Relaxed structures from a DFT study of these cases:
- B on Si's site with added H near the interface of SiO2 on Si(001)
- B on Si's site near the interface of SiO2 on Si(001)

They can include metastable forms and reference structures, such as a clean host or a free molecule. Learned potentials proposed many of the starting structures, and made any amorphous part.

A periodic cell (BH7O86Si165, charge +1, net moment 1 μB), relaxed in HSE06:
259
Lattice="12.1738 0 0 0 12.1738 0 -0.3008 0.1299 29.8115" pbc="T T T"
O 0.972 8.327 0.036
O 5.985 6.081 0.133
Si 9.366 11.257 0.144
O 3.821 1.374 0.26
Si 2.467 8.949 0.422
O 10.422 10.101 0.519
Si 2.269 0.92 0.573
Si 4.497 5.558 0.649
Si 5.301 1.911 0.723
Si 7.47 6.625 0.697
Si 11.731 7.683 0.658
Si 7.124 10.569 0.659
Si 11.906 3.909 0.769
Si 9.561 3.289 0.93
O 9.869 0.315 1.044
Si 2.325 10.978 1.706
Si 3.52 7.338 1.839
Si 6.116 0.074 1.956
Si 1.114 2.432 1.975
Si 12.099 5.872 2.009
Si 7.205 8.593 1.958
Si 10.91 9.433 1.952
Si 4.824 3.737 2.078
Si 8.414 4.972 2.064
Si 9.656 1.4 2.249
Si 0.515 10.419 3.186
Si 4.171 11.558 3.167
Si 2.92 3.145 3.327
Si 1.765 6.644 3.274
Si 5.322 8.011 3.256
Si 6.637 4.286 3.428
Si 10.245 5.561 3.41
Si 9.038 9.095 3.356
Si 7.8 0.69 3.463
Si 11.579 1.784 3.471
Si 3.537 1.222 4.572
Si 1.119 8.55 4.556
Si 4.743 9.802 4.646
Si 10.868 3.682 4.708
Si 2.358 4.92 4.733
Si 5.982 6.18 4.654
Si 8.434 10.961 4.692
Si 12.116 12.11 4.742
Si 7.191 2.484 4.808
Si 9.643 7.346 4.783
Si 1.771 0.614 6.027
Si 5.315 1.834 6.033
Si 4.19 5.532 6.049
Si 11.515 7.977 6.031
Si 2.917 9.159 5.983
Si 6.582 10.368 6.026
Si 9.053 3.078 6.09
Si 0.512 4.311 6.054
Si 7.786 6.736 6.072
Si 10.25 11.562 6.065
Si 9.65 1.236 7.409
Si 1.13 2.461 7.371
Si 4.756 3.678 7.388
Si 8.411 4.905 7.423
Si 12.085 6.14 7.396
Si 3.545 7.356 7.383
Si 7.185 8.558 7.419
Si 10.868 9.76 7.428
Si 2.341 10.969 7.387
Si 5.962 12.192 7.388
Si 7.795 0.644 8.736
Si 11.48 1.867 8.741
Si 2.938 3.082 8.748
Si 6.575 4.276 8.76
Si 10.253 5.528 8.751
Si 1.733 6.728 8.752
Si 5.359 7.947 8.768
Si 9.027 9.144 8.77
Si 0.517 10.401 8.766
Si 4.147 11.572 8.759
Si -0.09 0.068 10.113
Si 3.537 1.248 10.098
Si 7.192 2.461 10.116
Si 10.882 3.7 10.103
Si 2.343 4.9 10.116
Si 5.942 6.098 10.122
Si 9.619 7.309 10.136
Si 1.104 8.55 10.095
Si 4.747 9.762 10.129
Si 8.409 10.996 10.087
Si 9.037 3.102 11.44
Si 6.581 10.41 11.447
Si 10.235 11.631 11.426
Si 1.724 0.668 11.489
Si 5.353 1.857 11.464
Si 0.543 4.277 11.483
Si 4.132 5.503 11.524
Si 7.767 6.701 11.475
Si 11.464 7.926 11.458
Si 2.915 9.122 11.466
Si 10.822 9.785 12.739
Si 5.978 0.055 12.826
Si 9.644 1.295 12.79
Si -0.04 6.107 12.821
Si 7.145 8.564 12.767
Si 2.306 10.963 12.766
Si 1.166 2.487 12.908
Si 4.726 3.648 12.865
Si 8.384 4.871 12.851
Si 3.48 7.323 12.89
Si 10.279 5.533 14.104
Si 8.959 9.25 14.056
Si 0.475 10.329 14.088
Si 4.124 11.55 14.113
Si 7.815 0.761 14.159
Si 11.465 1.858 14.185
Si 6.541 4.234 14.231
Si 5.338 7.998 14.162
Si 1.704 6.654 14.332
Si 2.992 3.03 14.354
Si 9.705 7.45 15.331
Si 5.936 6.151 15.45
Si 8.363 11.078 15.433
Si -0.131 12.135 15.441
Si 10.743 3.687 15.463
Si 3.574 1.087 15.605
Si 1.048 8.562 15.562
Si 4.737 9.8 15.555
Si 7.048 2.409 15.717
Si 2.427 4.858 15.762
Si 7.887 6.743 16.518
Si 6.424 10.942 16.749
Si 1.763 0.143 16.793
Si 8.832 3.484 16.811
Si 11.238 8.424 16.836
Si 10.267 11.384 16.752
Si 2.801 9.402 16.856
Si 5.503 1.028 16.991
Si 4.324 5.592 17.029
O 8.447 5.207 17.176
O 10.706 9.892 17.28
B 1.239 4.516 17.398
O 2.279 10.866 17.369
O 0.435 5.588 17.617
H 4.844 4.394 17.756
H 9.193 5.458 17.825
O 7.823 7.702 17.826
H 10.021 12.25 17.934
O 1.267 0.957 18.111
O 3.077 8.443 18.172
O 6.868 10.209 18.163
O 1.32 3.556 18.341
O 11.312 7.672 18.285
O 9.101 3.085 18.376
Si 4.166 7.33 18.654
Si 11.685 6.205 18.792
Si 7.03 8.731 18.795
O 10.285 5.35 18.857
O 5.557 8.103 18.964
Si 1.697 2.163 19.077
Si 4.678 1.271 19.236
O 3.292 2.138 19.314
Si 9.638 4.022 19.594
O 4.381 11.956 19.832
O 3.754 6.714 20.123
O 5.742 2.038 20.179
O 0.249 6.179 20.191
O 7.877 8.837 20.157
O 0.85 1.982 20.444
O 10.8 3.309 20.377
O 8.438 4.59 20.467
H 2.15 11.027 20.612
O 6.114 5.709 20.785
H 2.394 7.811 20.974
O 8.094 1.483 21.139
O 8.746 11.141 21.124
Si 3.491 11.363 21.084
O 10.661 0.825 21.164
Si 11.594 2.154 21.172
Si 4.742 6.337 21.382
Si 6.614 1.988 21.539
Si 7.284 4.898 21.546
O 1.637 8.026 21.526
Si 8.136 9.695 21.511
Si 0.486 6.91 21.621
Si 9.175 0.409 21.685
O 4.193 10.053 21.711
O 6.733 3.493 22.114
O 11.298 7.636 22.052
O 3.411 0.333 22.226
O 5.089 7.671 22.204
O 4.04 5.208 22.287
O 6.721 9.808 22.261
O 9.187 9.014 22.502
O 0.822 5.699 22.627
Si 5.253 9.232 22.595
O 5.915 1.051 22.663
O 11.794 2.688 22.675
O 7.786 5.806 22.779
Si 4.387 1.121 23.236
O 3.953 2.668 23.171
O 9.986 4.577 23.2
Si 10.38 8.229 23.226
O 9.088 0.471 23.295
Si 3.91 4.218 23.565
Si 11.025 3.516 23.835
Si 8.965 5.636 23.879
O 9.727 7.034 24.104
O 2.481 4.486 24.246
Si 1.113 5.309 24.159
O 11.276 9.143 24.216
O 5.034 9.407 24.192
O 11.355 0.248 24.475
Si 9.898 0.92 24.612
O 4.283 0.455 24.712
O 10.129 2.513 24.718
O -0.06 4.328 24.705
O 5.066 4.526 24.656
O 1.194 6.658 25.019
O 1.741 11.989 24.983
O 4.819 7.052 25.155
O 8.415 5.092 25.284
Si 5.459 8.5 25.473
O 7.082 8.495 25.633
Si 0.265 12.145 25.625
Si 11.199 9.363 25.831
Si 3.123 12.276 25.789
O 9.123 0.453 25.924
Si 4.96 5.609 25.856
O 9.613 9.405 26.117
O -0.217 10.731 26.288
Si 1.154 7.365 26.47
O 2.285 8.519 26.511
O 0.351 1.294 26.592
O 11.895 8.115 26.609
Si 8.098 9.267 26.641
O 6.295 5.73 26.74
O 2.94 1.389 26.761
Si 7.765 5.07 26.76
O 3.695 5.21 26.754
O 7.498 10.761 26.816
O 3.336 11.002 26.752
O 4.833 8.978 26.889
O 7.471 3.556 27.216
Si 8.314 12.102 27.201
Si 3.339 9.476 27.273
Si 1.586 1.917 27.484
O 1.769 3.538 27.634
O 1.415 6.194 27.574
O 7.303 1.043 27.758
Si 2.502 4.994 27.811
O 8.733 5.888 27.77
O 8.182 8.481 28.047
Si 7.297 2.512 28.427
O 9.336 11.732 28.394
Si 8.745 7.158 28.809
O 1.291 1.211 28.911
O 3.02 9.378 28.859
H -0.17 4.273 29.171
H 6.036 10.486 29.228
O 5.903 2.578 29.263
O 3.187 5.168 29.269
O 10.27 7.424 29.348
O 8.559 2.806 29.382

A periodic cell (BH7O86Si165), relaxed in HSE06:
259
Lattice="12.1738 0 0 0 12.1738 0 -0.3008 0.1299 29.8115" pbc="T T T"
O 0.969 8.333 0.033
O 5.982 6.08 0.133
Si 9.361 11.262 0.139
O 3.82 1.377 0.256
Si 2.464 8.957 0.419
O 10.418 10.108 0.514
Si 2.268 0.924 0.569
Si 5.301 1.915 0.72
Si 4.494 5.558 0.652
Si 7.469 6.623 0.697
Si 11.727 7.687 0.655
Si 7.12 10.57 0.658
Si 11.902 3.911 0.769
Si 9.558 3.292 0.931
O 9.862 0.32 1.04
Si 2.32 10.983 1.706
Si 3.516 7.342 1.836
Si 10.905 9.437 1.948
Si 6.112 0.076 1.954
Si 1.111 2.432 1.974
Si 12.094 5.876 2.006
Si 7.202 8.593 1.956
Si 4.821 3.737 2.081
Si 8.409 4.972 2.066
Si 9.651 1.401 2.249
Si 0.51 10.42 3.186
Si 4.168 11.559 3.167
Si 2.915 3.144 3.328
Si 1.76 6.645 3.273
Si 5.318 8.01 3.255
Si 6.633 4.284 3.43
Si 10.242 5.561 3.41
Si 9.034 9.094 3.354
Si 7.796 0.689 3.463
Si 11.575 1.782 3.47
Si 3.532 1.22 4.574
Si 1.113 8.55 4.556
Si 4.738 9.8 4.645
Si 10.863 3.679 4.707
Si 2.35 4.918 4.733
Si 5.976 6.178 4.654
Si 8.429 10.96 4.692
Si 12.11 12.108 4.744
Si 7.187 2.482 4.81
Si 9.638 7.345 4.782
Si 1.765 0.611 6.03
Si 5.31 1.831 6.035
Si 4.183 5.53 6.048
Si 11.51 7.974 6.032
Si 2.911 9.157 5.984
Si 6.577 10.364 6.026
Si 9.048 3.075 6.092
Si 0.505 4.307 6.057
Si 7.78 6.733 6.07
Si 10.244 11.558 6.066
Si 9.644 1.232 7.411
Si 1.12 2.455 7.376
Si 4.747 3.675 7.387
Si 8.404 4.902 7.425
Si 12.077 6.135 7.399
Si 3.538 7.352 7.383
Si 7.179 8.552 7.418
Si 10.861 9.755 7.43
Si 2.336 10.965 7.39
Si 5.956 12.188 7.39
Si 7.789 0.638 8.737
Si 2.929 3.078 8.748
Si 11.471 1.859 8.751
Si 6.566 4.272 8.759
Si 10.245 5.522 8.755
Si 1.725 6.723 8.754
Si 5.353 7.939 8.768
Si 9.021 9.132 8.771
Si 0.51 10.396 8.768
Si 4.142 11.567 8.763
Si -0.101 0.056 10.123
Si 3.529 1.245 10.099
Si 7.183 2.457 10.114
Si 10.871 3.694 10.111
Si 2.336 4.895 10.119
Si 5.937 6.093 10.125
Si 9.61 7.299 10.146
Si 1.094 8.544 10.096
Si 4.744 9.753 10.129
Si 8.401 10.985 10.082
Si 9.02 3.098 11.443
Si 6.579 10.396 11.448
Si 10.22 11.604 11.432
Si 1.716 0.668 11.493
Si 5.344 1.854 11.464
Si 0.536 4.273 11.487
Si 4.126 5.496 11.525
Si 7.759 6.685 11.487
Si 11.459 7.915 11.466
Si 2.907 9.117 11.462
Si 9.621 1.271 12.773
Si -0.048 6.098 12.832
Si 7.141 8.554 12.777
Si 10.801 9.758 12.76
Si 2.296 10.957 12.762
Si 5.966 12.218 12.816
Si 1.145 2.483 12.917
Si 4.731 3.647 12.869
Si 8.371 4.861 12.871
Si 3.474 7.321 12.886
Si 7.794 0.744 14.148
Si 10.272 5.522 14.111
Si 8.953 9.188 14.1
Si 0.467 10.324 14.084
Si 4.115 11.544 14.109
Si 11.419 1.851 14.163
Si 5.326 7.994 14.159
Si 2.989 3.031 14.35
Si 6.525 4.229 14.262
Si 1.707 6.653 14.333
Si 9.694 7.391 15.405
Si 8.355 11.06 15.413
Si -0.148 12.138 15.421
Si 10.691 3.661 15.477
Si 5.987 6.192 15.459
Si 3.568 1.084 15.596
Si 1.048 8.565 15.559
Si 4.732 9.798 15.554
Si 7.065 2.38 15.726
Si 2.477 4.873 15.759
H 11.846 3.937 16.369
Si 7.931 6.596 16.642
Si 6.431 10.922 16.745
Si 10.253 11.383 16.733
Si 1.744 0.161 16.773
Si 11.247 8.422 16.841
Si 8.771 3.542 16.861
Si 2.792 9.419 16.855
Si 5.502 1.012 16.973
Si 4.362 5.629 17.011
O 8.229 5.066 17.14
O 10.696 9.894 17.257
B 1.343 4.593 17.429
O 2.258 10.886 17.362
O 0.682 5.746 17.687
H 4.865 4.434 17.754
O 7.83 7.634 17.894
H 10.006 12.25 17.913
O 1.249 1.006 18.074
O 6.907 10.177 18.142
O 3.071 8.474 18.179
O 11.382 7.723 18.305
O 9.171 3.069 18.379
O 1.36 3.614 18.365
Si 4.162 7.355 18.65
O 10.497 5.32 18.812
Si 11.797 6.259 18.805
Si 7.043 8.705 18.801
O 5.544 8.137 18.975
Si 1.69 2.194 19.061
Si 4.679 1.27 19.215
O 3.283 2.117 19.312
Si 9.696 4.109 19.515
O 4.399 11.953 19.827
O 3.754 6.743 20.127
O 5.733 2.048 20.163
O 0.353 6.3 20.217
O 7.863 8.841 20.182
O 0.825 2.016 20.418
O 10.735 3.34 20.443
O 8.488 4.724 20.375
H 2.157 11.052 20.615
O 6.127 5.751 20.764
O 8.089 1.458 21.107
H 2.419 7.911 21.071
O 8.775 11.132 21.134
Si 3.503 11.381 21.078
O 10.671 0.831 21.163
Si 11.573 2.187 21.161
Si 4.757 6.365 21.368
Si 6.633 2.018 21.502
Si 7.339 4.95 21.468
Si 8.136 9.702 21.523
Si 9.185 0.415 21.67
Si 0.522 6.968 21.667
O 1.699 8.066 21.689
O 4.19 10.069 21.722
O 6.803 3.532 22.031
O 11.322 7.691 22.073
O 3.433 0.358 22.215
O 5.104 7.691 22.209
O 4.061 5.233 22.281
O 6.723 9.845 22.278
O 9.169 9.014 22.534
Si 5.259 9.251 22.598
O 5.93 1.118 22.663
O 11.807 2.68 22.682
O 0.794 5.72 22.653
O 7.822 5.829 22.741
Si 4.4 1.157 23.223
O 3.943 2.698 23.169
O 10 4.577 23.215
Si 10.38 8.245 23.242
O 9.087 0.496 23.284
Si 3.916 4.249 23.556
Si 11.04 3.513 23.836
Si 8.973 5.644 23.862
O 9.746 7.034 24.115
O 2.495 4.527 24.249
Si 1.108 5.32 24.172
O 11.264 9.163 24.243
O 5.035 9.422 24.199
O 11.348 0.24 24.479
Si 9.896 0.927 24.603
O 4.284 0.482 24.7
O 10.143 2.515 24.73
O -0.044 4.315 24.719
O 5.071 4.54 24.657
O 1.177 6.664 25.044
O 1.739 12 24.98
O 4.814 7.066 25.162
O 8.393 5.109 25.264
Si 5.457 8.513 25.474
O 7.08 8.503 25.642
Si 0.263 12.153 25.625
Si 3.126 0.118 25.775
O 9.114 0.455 25.913
Si 4.957 5.62 25.857
Si 11.196 9.378 25.854
O 9.612 9.42 26.151
O -0.212 10.745 26.307
Si 1.149 7.379 26.487
O 2.282 8.532 26.517
O 0.351 1.306 26.589
O 11.894 8.133 26.636
Si 7.761 5.084 26.745
O 6.289 5.74 26.747
Si 8.09 9.277 26.653
O 3.341 11.017 26.74
O 2.94 1.401 26.754
O 3.693 5.222 26.758
O 7.488 10.771 26.823
O 4.832 8.99 26.894
O 7.474 3.571 27.213
Si 8.31 12.112 27.194
Si 3.338 9.493 27.27
Si 1.585 1.927 27.478
O 1.766 3.549 27.633
O 1.418 6.21 27.594
O 7.301 1.057 27.751
Si 2.501 5.003 27.815
O 8.733 5.903 27.754
O 8.166 8.49 28.06
Si 7.296 2.525 28.421
O 9.33 11.743 28.39
Si 8.739 7.162 28.806
O 1.293 1.219 28.906
O 3.015 9.4 28.857
H -0.175 4.271 29.17
H 6.031 10.489 29.228
O 5.902 2.587 29.26
O 3.188 5.163 29.273
O 10.265 7.43 29.345
O 8.558 2.814 29.379

A periodic cell (BH7O86Si165, charge -1, net moment 1 μB), relaxed in HSE06:
259
Lattice="12.1738 0 0 0 12.1738 0 -0.3008 0.1299 29.8115" pbc="T T T"
O 0.966 8.337 0.034
O 5.978 6.088 0.129
Si 9.37 11.273 0.129
O 3.821 1.385 0.25
Si 2.461 8.961 0.419
O 10.433 10.127 0.514
Si 2.269 0.931 0.57
Si 4.488 5.565 0.648
Si 5.301 1.922 0.721
Si 7.465 6.632 0.693
Si 11.724 7.693 0.658
Si 7.129 10.58 0.655
Si 11.91 3.921 0.773
Si 9.563 3.305 0.93
O 9.864 0.343 1.016
Si 2.328 10.989 1.707
Si 3.519 7.35 1.837
Si 10.912 9.448 1.949
Si 6.12 0.085 1.953
Si 1.12 2.442 1.978
Si 12.101 5.885 2.012
Si 7.209 8.602 1.955
Si 4.825 3.747 2.079
Si 8.415 4.985 2.063
Si 9.66 1.411 2.241
Si 0.522 10.424 3.19
Si 4.177 11.567 3.169
Si 2.925 3.152 3.334
Si 1.769 6.653 3.279
Si 5.325 8.021 3.255
Si 6.641 4.296 3.428
Si 10.248 5.568 3.412
Si 9.043 9.103 3.353
Si 7.808 0.698 3.459
Si 11.584 1.788 3.469
Si 3.547 1.23 4.579
Si 1.128 8.558 4.566
Si 4.753 9.812 4.649
Si 10.876 3.687 4.71
Si 2.366 4.928 4.74
Si 5.989 6.192 4.657
Si 8.443 10.97 4.691
Si -0.049 12.116 4.745
Si 7.202 2.493 4.806
Si 9.651 7.355 4.783
Si 1.78 0.62 6.034
Si 5.33 1.843 6.039
Si 11.521 7.981 6.038
Si 2.931 9.165 5.993
Si 6.594 10.378 6.029
Si 9.062 3.083 6.093
Si 0.52 4.317 6.062
Si 4.202 5.542 6.056
Si 7.795 6.749 6.075
Si 10.26 11.564 6.068
Si 9.664 1.238 7.412
Si 1.139 2.465 7.381
Si 4.774 3.687 7.395
Si 8.422 4.915 7.422
Si 12.098 6.146 7.408
Si 3.566 7.364 7.397
Si 7.201 8.573 7.426
Si 10.874 9.762 7.437
Si 2.355 10.975 7.396
Si 5.981 12.202 7.395
Si 7.816 0.649 8.748
Si 11.487 1.869 8.753
Si 2.952 3.09 8.75
Si 6.596 4.282 8.77
Si 10.259 5.534 8.755
Si 1.752 6.737 8.764
Si 5.387 7.951 8.784
Si 9.035 9.155 8.792
Si 0.527 10.399 8.769
Si 4.167 11.58 8.764
Si -0.084 0.058 10.117
Si 3.556 1.257 10.1
Si 7.227 2.469 10.127
Si 10.88 3.706 10.109
Si 2.363 4.907 10.123
Si 5.987 6.105 10.142
Si 9.628 7.312 10.148
Si 1.122 8.56 10.111
Si 4.773 9.772 10.138
Si 8.427 11.012 10.119
Si 1.733 0.672 11.473
Si 5.38 1.867 11.456
Si 9.053 3.111 11.481
Si 0.545 4.291 11.47
Si 4.166 5.513 11.52
Si 7.813 6.676 11.528
Si 11.474 7.925 11.463
Si 2.943 9.141 11.477
Si 6.596 10.408 11.478
Si 10.254 11.645 11.467
Si 5.995 0.077 12.84
Si 9.692 1.317 12.843
Si -0.05 6.106 12.823
Si 7.175 8.554 12.793
Si 10.831 9.774 12.755
Si 2.332 10.993 12.78
Si 1.146 2.483 12.867
Si 4.788 3.663 12.851
Si 8.45 4.863 12.949
Si 3.506 7.333 12.883
Si 8.995 9.19 14.104
Si 0.497 10.331 14.08
Si 4.144 11.594 14.147
Si 7.836 0.753 14.165
Si 2.985 3.067 14.229
Si 10.379 5.457 14.225
Si 5.358 7.983 14.17
Si 11.486 1.952 14.253
Si 6.565 4.224 14.289
Si 1.723 6.638 14.286
Si 9.722 7.386 15.404
Si 8.386 11.054 15.421
Si -0.113 12.156 15.399
Si 5.948 6.162 15.503
Si 1.062 8.538 15.519
Si 4.766 9.809 15.546
Si 2.322 4.806 15.705
Si 3.546 1.281 15.767
Si 7.179 2.392 15.755
Si 11.117 3.767 15.755
Si 7.946 6.577 16.629
Si 10.298 11.394 16.718
Si 1.748 0.104 16.801
H 3.388 2.465 16.758
Si 8.977 3.559 16.837
Si 11.276 8.423 16.844
Si 2.818 9.363 16.809
Si 6.465 10.912 16.76
Si 5.587 1.007 17.006
Si 4.236 5.547 16.978
B 0.764 4.344 17.053
O 8.317 5.052 17.07
O 10.75 9.91 17.244
O 2.286 10.819 17.317
O 0.461 5.635 17.559
H 4.8 4.376 17.716
H 10.047 0.088 17.898
O 7.866 7.594 17.907
O 1.049 3.408 18.09
O 3.083 8.431 18.142
O 6.899 10.124 18.146
O 1.235 0.796 18.179
O 11.44 7.754 18.317
O 9.208 3.1 18.403
Si 4.141 7.281 18.613
Si 11.772 6.241 18.759
Si 7.033 8.646 18.79
O 10.387 5.44 18.935
O 5.544 8.043 18.928
Si 1.561 2.172 18.954
Si 4.577 1.338 19.192
O 3.175 2.188 19.235
Si 9.65 4.154 19.553
O 4.293 12.021 19.816
O 0.405 6.265 20.148
O 3.718 6.728 20.113
O 5.602 2.109 20.191
O 7.822 8.811 20.191
O 0.753 2.055 20.369
O 8.388 4.685 20.392
O 10.683 3.418 20.517
H 2.109 11.004 20.639
O 6.069 5.743 20.799
H 2.389 7.921 21.008
O 10.592 0.873 21.118
O 7.988 1.443 21.077
Si 11.524 2.215 21.139
O 8.728 11.134 21.128
Si 3.446 11.402 21.071
Si 4.697 6.37 21.37
Si 6.544 2.021 21.495
Si 7.271 4.93 21.499
Si 8.12 9.687 21.512
Si 9.119 0.434 21.637
Si 0.528 6.926 21.604
O 1.694 8.037 21.661
O 4.211 10.124 21.707
O 11.322 7.638 22.032
O 6.737 3.515 22.078
O 3.344 0.362 22.228
O 5.038 7.708 22.2
O 4.002 5.248 22.301
O 6.727 9.807 22.311
O 9.194 9.014 22.492
O 5.861 1.093 22.647
O 0.797 5.694 22.62
Si 5.236 9.262 22.588
O 11.78 2.646 22.684
O 7.775 5.812 22.764
Si 4.338 1.151 23.215
O 3.9 2.697 23.18
O 9.97 4.562 23.199
Si 10.39 8.219 23.195
O 9.05 0.528 23.257
Si 3.88 4.249 23.562
Si 11.015 3.503 23.819
Si 8.955 5.636 23.851
Si 1.084 5.316 24.148
O 9.735 7.026 24.081
O 11.27 9.133 24.21
O 4.999 9.425 24.194
O 2.467 4.523 24.277
O 11.31 0.237 24.473
Si 9.861 0.935 24.581
O 4.246 0.474 24.695
O 10.121 2.518 24.734
O -0.075 4.32 24.698
O 5.048 4.536 24.655
O 1.146 6.666 25.018
O 1.703 12.002 24.973
O 4.797 7.063 25.162
O 8.403 5.113 25.271
Si 5.432 8.516 25.463
O 7.055 8.507 25.633
Si 0.227 12.15 25.616
Si 3.09 0.112 25.767
Si 11.179 9.363 25.817
O 9.077 0.455 25.891
Si 4.947 5.617 25.852
O 9.592 9.414 26.103
O -0.239 10.732 26.283
Si 1.126 7.369 26.465
O 2.26 8.522 26.509
O 0.322 1.294 26.596
O 11.87 8.125 26.619
Si 8.079 9.274 26.633
O 2.912 1.394 26.75
Si 7.758 5.081 26.743
O 6.285 5.735 26.736
O 3.301 11.011 26.733
O 3.692 5.217 26.767
O 7.479 10.767 26.825
O 4.809 8.993 26.884
O 7.47 3.567 27.208
Si 8.302 12.11 27.187
Si 3.313 9.487 27.261
Si 1.562 1.922 27.478
O 1.754 3.544 27.634
O 1.4 6.199 27.571
O 7.302 1.054 27.765
Si 2.489 5 27.81
O 8.724 5.896 27.762
O 8.175 8.487 28.038
Si 7.298 2.527 28.423
O 9.335 11.739 28.374
Si 8.736 7.164 28.803
O 3.002 9.395 28.849
O 1.284 1.219 28.911
H -0.168 4.284 29.174
H 6.039 10.496 29.226
O 5.904 2.594 29.26
O 3.17 5.175 29.272
O 10.26 7.433 29.349
O 8.56 2.829 29.377
